Calculations on La on Hf's site in monoclinic HfO2 in P21/c (charge +2, spin 3/2, about C1 symmetry, nucleus: La with 7 O at 2.34 to 2.42 Å, part of the defect, 4.31 Å from the atom with the most spin) with r2SCAN on HSE06 geometries (remark: a lower, rearranged state exists) yield a ∫(ρ↑ − ρ↓) dV over the atom's Voronoi cell of 0.043 electrons.
Calculations on I atom loss from gaseous WOI to form WO with CCSD(T)//ωB97X-D3(BJ) (remark: not checked against measurements; some of this molecule's thresholds have a large triples correction; a ground state's spin is unsure) yield a D_0 of 2.95 eV.
With optB88-vdW//rev-vdW-DF2, we obtain for atomic H adsorbed on Ru(0001) precovered with 1.3 cymene per nm² (1.59 nm² cell, cymene: p-cymene) (remark: the same calculation in rev-vdW-DF2 missed its lab check on clean surfaces; the clean surface's cell may differ in width) a weakening of adsorption relative to the clean surface (positive if weaker) of -0.01 eV.
With ωB97M(2)//PBE0-D3(BJ), we obtain for the gas-phase reaction [Zn(NHtBu)2]2 → 2 Zn(NHtBu)2 (remark: not checked against measurements) a ΔH_diss at 298 K of 161.3 kJ/mol.
Calculations on gaseous As(CF3)3 (name: tris(trifluoromethyl)arsine) with ωB97M-V//ωB97X-D3(BJ) (remark: not checked against measurements) yield an EA (adiabatic) of 0.87 eV and an anion VDE of 2.93 eV.
With CCSD(T)//ωB97X-D3(BJ), we obtain for gaseous RhBr3 (name: rhodium tribromide) (remark: not checked against measurements; a ground state's spin is unsure; not a one-electron transition, so may not be a spectrum's first strong band) an anion VDE of 4.55 eV.
Calculations on a stack of amorphous ZrO2 between Pt(111) electrodes (interface 2) with GGA-PBEsol (remark: one small model of the interface; the same calculation in HSE06 failed its lab check) yield an electron barrier height ΦB,n at the electrode/oxide interface of 2.27 eV.
With r²SCAN, we obtain for a C interstitial defect (Cᵢ) in beta-Si₃N₄ in P6₃/m, #176 (total magnetic moment 1 μB for q = -1 and 0 μB for q = -2, metastable configuration at q = -1) (remark: such barriers missed their lab check, and real ones can be far lower) a Marcus activation energy for hole capture by the defect in charge state -2 of 0.24 eV.